| Compound | Space group | Theory | Result |
|---|---|---|---|
| Pd7Sb2Te2Zn | I4/mmm, tetragonal | r2SCAN meta-GGA | average Bader volume of Pd 17.8 Å³; average Bader volume of Zn 11.6 Å³; average Bader volume of Sb 24.8 Å³; average Bader volume of Te 27.3 Å³ |
| ZnGe13Si17P | Pm | r2SCAN meta-GGA | average Bader volume of Zn 16.1 Å³; average Bader volume of Ge 22.7 Å³; average Bader volume of Si 19.9 Å³; average Bader volume of P 25.2 Å³ |